- ordered SnTe0.25Se0.75(0 0 1) surface (Pm), terminated by half a plane of Sn, with Se beneath and, on the other side, terminated by half a plane of Sn, with 2 Se beneath: r2SCAN+rVV10 surface energy averaged over both terminations 0.44 J m-2, azimuthally averaged mean surface stress (tensile > 0) 0.4 N/m
- Zr4SiC3 (P63/mmc): DFT-r2SCAN average volume per atom 14.7 Å³/atom
- periclase (magnesium oxide), substitutional Na impurity at the Mg site adjacent to a substitutional Na impurity at the Mg site (NaMg–NaMg): DFT-HSE06 (0/1-) CTL above the VBM 0.55 eV, (0/1-) CTL below the CBM 5.99 eV, (1-/2-) CTL above the VBM 1.00 eV, (1-/2-) CTL below the CBM 5.54 eV
- BaBi2O4 (C2/m), substitutional K impurity at the Ba site (KBa): r2SCAN+rVV10 with HSE06 band edges (remark: further charges may be stable) (0/1-) CTL above the VBM 0.74 eV, (0/1-) CTL below the CBM 2.98 eV
- (Bi0.3665As0.6335)2Te3 (R-3m), randomly substituted solid solution: r2SCAN+rVV10 average bismuth–tellurium nearest-neighbour (NN) separation 3.13 Å, average arsenic–tellurium nearest-neighbour (NN) separation 2.98 Å
- wurtzite gallium nitride (P63mc), substitutional Mg impurity at the Ga site adjacent to F in an interstitial position (Mg_Ga–F_i): DFT-HSE06 (remark: Mg_Ga–F_i can rearrange into a lower defect) total magnetic moment in charge state 0 0 μB, total magnetic moment in charge state -1 1 μB, total magnetic moment in charge state -2 0 μB
- ZrFe6Ge6(10-10) surface (P6/mmm), ZrFe2Ge2-terminated, with 2 Ge beneath: DFT-r2SCAN WF 4.10 eV
- hafnium silicate, migration of the Cl interstitial, zircon-type, charge state +1: RPA+ on HSE06's orbitals (remark: The lowest form's or the saddle's largest moves, in the smaller cell and then in HSE06, add up to over 0.8 Å, so HSE06's value is less sure; this method missed its lab check) activation energy for migration along [0 0 1] 0.28 eV
- 3R β-copper(I) thiocyanate, substitutional P impurity at the S site (PS): r2SCAN with HSE06 band edges no. of unpaired electrons for defect charge 0 1, no. of unpaired electrons for defect charge -1 0.00
- BaMg5As4 (P-3m1), Ba vacancy (VBa): DFT-HSE06 (0/1-) CTL above the VBM 0.01 eV, (0/1-) CTL below the CBM 1.37 eV, (1-/2-) CTL above the VBM 0.04 eV, (1-/2-) CTL below the CBM 1.34 eV
- sapphire (alumina), substitutional La impurity at the Al site adjacent to Cu in an interstitial position (La_Al–Cu_i): PBE0 binding energy (positive if bound) for La_Al^{0} + Cu_i^{3+} -> (La_Al-Cu_i)^{3+} 0.39 eV, binding energy (positive if bound) for La_Al^{0} + Cu_i^{1+} -> (La_Al-Cu_i)^{1+} 0.33 eV
- LiInMo3O8 (P3m1), substitutional vanadium impurity at the Li site: r2SCAN with HSE06 band edges (remark: further charges may be stable) spectral width of the emission at T = 300 K (e⁻ capture, initial q = +2) 0.36 eV
- B2 IrAl (Pm-3m), (111) surface, ending in Al over Ir: DFT-r2SCAN WF 4.77 eV
- dolomite-type BaTi(BO3)2 (R-3), interstitial Ti: r2SCAN with HSE06 band edges (remark: further charges may be stable; The perfect crystal gains by a distortion that a defect or a carrier set off in another calculation, so it is probably unstable at 0 K, and these numbers are for the undistorted form) PL FWHM (300 K, hole capture, initial charge +3) 0.73 eV
- ordered ZnSe0.25S0.75 (P-43m), neutral Zn vacancy (VZn), zinc-rich environment: DFT-r2SCAN unrelaxed defect formation energy 4.48 eV
- δ′-strontium metasilicate(1 0 0) surface, O-terminated, with O and Si beneath, from the bulk band edges: DFT-r2SCAN electron affinity 1.80 eV